DFT results

Crystal & Case & Theory & Remark & Result \\
\hline
thermal ALD of RuAl on Al-terminated RuAl(100) from Ru(chd)(CO)3, then Al(CH3)2Cl, then H2 & doses: 10 Pa for 2 s then 100 Pa for 10 s then 100 Pa for 10 s, with 5 s purges, chd: 1,3-cyclohexadiene & a mean-field microkinetic model on r²SCAN+rVV10//rev-vdW-DF2 (worse than guessing on published processes) & this model missed its lab check; growth from the precursor alone may be false; the model has no sink for the precursor's carbon, so any that stays limits growth; the cycles deposit an excess of the co-reactant's metal, with solid Al2O3 favoured; the co-reactant alone keeps depositing its own metal & net Al growth per cycle (300 °C) 1.2 atoms/nm²; net Ru growth per cycle (300 °C) 0.00 atoms/nm²; net Al growth per cycle (400 °C) 98 atoms/nm²; net Ru growth per cycle (400 °C) 0.00 atoms/nm² \\
thermal ALD of CoAl on Al/Co-terminated CoAl(110) from Co(iPr-amd)2, then Al(CH3)3, then H2 & doses: 10 Pa for 2 s then 100 Pa for 10 s then 100 Pa for 10 s, with 5 s purges, iPr-amd: N,N'-diisopropylacetamidinate & a mean-field microkinetic model on r²SCAN+rVV10//rev-vdW-DF2 (worse than guessing on published processes) & this model missed its lab check; the precursor already loosens a ligand as it lands; the model has no sink for the precursor's carbon, so any that stays limits growth; the precursor may be bound too weakly, as this method favours another spin; the slab's lower magnetic state isn't used; self-limited growth, off the film's composition, with solid Al4C3 favoured & net Al growth per cycle (400 °C) 6.0 atoms/nm²; net Co growth per cycle (400 °C) 0.31 atoms/nm² \\
thermal ALD of Al3Ta on Al-terminated Al3Ta(110) from TaF5, then AlH3(N(CH3)3) & doses: 10 Pa for 2 s then 100 Pa for 10 s, with 5 s purges & a mean-field microkinetic model on rev-vdW-DF2 (worse than guessing on published processes) & this model missed its lab check; some by-products' volatility is assumed; the cycles deposit an excess of the co-reactant's metal, off the film's composition; the amount may depend on the film's assumed reach; the co-reactant alone keeps depositing its own metal; the outcome rests on a by-product's vapour pressure, which is very unsure & net Al growth per cycle (400 °C) 1.2e+06 atoms/nm²; net Ta growth per cycle (400 °C) 9.3 atoms/nm² \\
thermal ALD of IrAl on Al/Ir-terminated IrAl(110) from IrF6, then AlH3(N(CH3)3) & doses: 10 Pa for 2 s then 100 Pa for 10 s, with 5 s purges & a mean-field microkinetic model on optB88-vdW//rev-vdW-DF2 (worse than guessing on published processes) & this model missed its lab check; some by-products' volatility is assumed; saturation is unsure, as dense layers rebuild the surface; no growth of IrAl, with solid C favoured; that may be false, as this functional puts deposition too far uphill; the co-reactant alone keeps depositing its own metal & net Al growth per cycle (100 °C) 0.00 atoms/nm²; net Ir growth per cycle (100 °C) 0.00 atoms/nm² \\
thermal atomic layer deposition of TiAl on the Al-terminated (110) surface of γ-TiAl with a TiCl4/AlI3/H2 pulse sequence & doses: 10 Pa for 2 s then 100 Pa for 10 s then 100 Pa for 10 s, with 5 s purges & a mean-field microkinetic model on RPBE//rev-vdW-DF2 (worse than guessing on published processes) & this model missed its lab check; saturation is unsure, as dense layers rebuild the surface; etching; that may be false, as this functional puts deposition too far uphill & net Al growth per cycle (100 °C) -0.16 atoms/nm²; net Ti growth per cycle (100 °C) -0.16 atoms/nm² \\
thermal ALD of Al3Ti on Al-terminated Al3Ti(110) using Ti(C6H6)2 followed by AlH3(N(CH3)3) & doses: 10 Pa for 2 s then 100 Pa for 10 s, with 5 s purges & a mean-field microkinetic model on r²SCAN+rVV10//rev-vdW-DF2 (worse than guessing on published processes) & this model missed its lab check; the model has no sink for the precursor's carbon, so any that stays limits growth; the cycles deposit an excess of the co-reactant's metal, with solid Al4C3 favoured; the co-reactant alone keeps depositing its own metal & net Al growth per cycle (100 °C) 23000 atoms/nm²; net Ti growth per cycle (100 °C) 0.00 atoms/nm² \\
thermal ALD of RhAl on Al/Rh-terminated RhAl(110) from RhCl3, then AlCl3, then H2 & doses: 10 Pa for 2 s then 100 Pa for 10 s then 100 Pa for 10 s, with 5 s purges & a mean-field microkinetic model on r²SCAN+rVV10//rev-vdW-DF2 (worse than guessing on published processes) & this model missed its lab check; growth from the precursor alone may be false; saturation is unsure, as dense layers rebuild the surface; self-limited growth, off the film's composition; not yet steady & net Al growth per cycle (100 °C) 0.00 atoms/nm²; net Rh growth per cycle (100 °C) 0.28 atoms/nm² \\
thermal ALD of CuAl2 on Al-terminated θ-CuAl2(001) from Cu(acac)2, then AlH3(N(CH3)3) & doses: 10 Pa for 2 s then 100 Pa for 10 s, with 5 s purges, acac: acetylacetonate & a mean-field microkinetic model on optB88-vdW//rev-vdW-DF2 (worse than guessing on published processes) & this model missed its lab check; the precursor already loosens a ligand as it lands; the model has no sink for the precursor's carbon, so any that stays limits growth; saturation is unsure, as dense layers rebuild the surface; the cycles deposit an excess of the co-reactant's metal, off the film's composition, with solid Al2O3 favoured; the co-reactant alone keeps depositing its own metal & net Al growth per cycle (100 °C) 880 atoms/nm²; net Cu growth per cycle (100 °C) 0.18 atoms/nm² \\
Al3Sc-on-Al3Sc(111) thermal ALD (Al/Sc-terminated starting surface, ScI3 pulse, then AlI3 pulse, then H2 pulse) & doses: 10 Pa for 2 s then 100 Pa for 10 s then 100 Pa for 10 s, with 5 s purges & a mean-field microkinetic model on rev-vdW-DF2 (worse than guessing on published processes) & this model missed its lab check; etching; that may be false, as this functional puts deposition too far uphill; the amount may depend on the film's assumed reach & net Al growth per cycle (400 °C) -11 atoms/nm²; net Sc growth per cycle (400 °C) -3.8 atoms/nm² \\
thermal ALD of NiAl on Al/Ni-terminated NiAl(110) from Ni(EtCp)2, then Al(CH3)3, then H2 & doses: 10 Pa for 2 s then 100 Pa for 10 s then 100 Pa for 10 s, with 5 s purges & a mean-field microkinetic model on rev-vdW-DF2 (worse than guessing on published processes) & this model missed its lab check; growth from the precursor alone may be false; the model has no sink for the precursor's carbon, so any that stays limits growth; no growth of NiAl, with solid C favoured; that may be false, as this functional puts deposition too far uphill; not yet steady & net Al growth per cycle (200 °C) 0.15 atoms/nm²; net Ni growth per cycle (200 °C) 0.075 atoms/nm² \\